Calculated properties

thermal ALD of NbSi2 on Si-terminated NbSi2(10-12) from NbCp(CO)4, then Si2H6, doses: 10 Pa for 2 s then 100 Pa for 10 s, with 5 s purges | a mean-field microkinetic model on RPBE//rev-vdW-DF2 (worse than guessing on published processes) (remark: this model missed its lab check; the model has no sink for the precursor's carbon, so any that stays limits growth; saturation is unsure, as dense layers rebuild the surface; no growth of NbSi2; that may be false, as this functional puts deposition too far uphill) | net Nb deposition per ALD cycle at 400 °C 0.00 atoms/nm² | net Si deposition per ALD cycle at 400 °C 0.00 atoms/nm²